Computed values

Crystal; Symmetry; Method; Cell volume per atom [Å3/atom]
Ge2As2O; Cmc21; hybrid DFT (HSE06); 22.0
Y4RuZn3; P4/mmm; r2SCAN-L; 21.8
CaNiSi; P4/nmm; hybrid DFT (HSE06); 18.6
IrSnS; P21/c; DFT (PBEsol); 18.5